Simulation summary

CF2 adsorbed on bare θ-TaN(0001), ending in Ta, coverage 1.12 per nm², intact by r2SCAN+rVV10 (remark: the surface is metastable, as it has a lower form; at best metastable, as a reacted form is lower in r2SCAN+rVV10) => shortest adsorbate–surface C–Ta distance 2.08 Å, shortest adsorbate–surface F–Ta distance 2.23 Å, largest change in carbon-fluorine bond length on adsorption 0.170 Å